Simulation summary

MnPd$_2$In (Fm$\bar{3}$m, cubic) / r²SCAN+SOC / magnetic moment 1.10 μB per atom
Cd$_2$SeTe (Pmc2$_1$, orthorhombic) / PET-OMat-S (machine-learned potential) / directionally averaged lattice thermal conductivity κ$_L$ at 300 K 3.637 W m⁻¹ K⁻¹ / κ$_l$,avg (300 K, no isotope scattering) 3.671 W m⁻¹ K⁻¹
Cd$_3$HgSe$_4$ (I$\bar{4}$2m, tetragonal) / LDA (remark: without LO-TO splitting) / ω$_{max}$(Γ) 200 1/cm
TiIrCu (Cmcm, orthorhombic), under 5 GPa / r2SCAN / average volume per atom 13.6 Å3/atom
Ti$_6$BSb$_2$ (P$\bar{6}$2m, hexagonal) / HSE06 / average volume per atom 16.4 Å3/atom
zinc-blende AlP, -2.4% biaxial strain in (111), no Poisson relaxation / PBEsol / theoretical band gap 1.25 eV; vs experiment: unstrained AlP (zinc blende, F-43m): band gap 2.43 eV (298 K)
BaRu$_2$Sb$_2$ (I4/mmm, tetragonal) / PBEsol (remark: without LO-TO splitting) / ω$_{max}$(Γ) 244 1/cm
BaCaOS (P6$_3$mc, hexagonal) / LDA / average volume per atom 24.3 Å3/atom
Rb$_3$AgF$_4$ (Immm, orthorhombic) / PBEsol / electron effective mass 0.65 m_e
RuAl$_2$ (Fddd, orthorhombic) / PBEsol (remark: without LO-TO splitting) / ω$_{max}$(Γ) 470 1/cm
SrCuZnGa2 (I-4m2) / r2SCAN / N(E) within ~0.2 eV of E$_F$ 0.421 states/eV per atom / unscreened plasma energy averaged over polarisation directions 5.868 eV / Drude ħω_p (ab-plane component) 5.688 eV / c-axis Drude plasma frequency 6.212 eV / ⟨ρλ⟩ (orientational average) 11.71 10⁻¹⁶ Ω m² / ab-plane ρ × λ 11.49 10⁻¹⁶ Ω m²
MnCo$_2$In$_3$ (Cmmm, orthorhombic) / SevenNet-l3i5 (machine-learned potential) / G$_{Hill}$ 35.70 GPa / VRH-averaged elastic modulus E 93.99 GPa / Poisson's ratio from the Hill-averaged bulk and shear moduli 0.316 / longitudinal acoustic velocity (polycrystalline average) 4.119 km/s / isotropic aggregate V$_S$ 2.135 km/s / Debye temperature from elastic wave velocities 270.1 K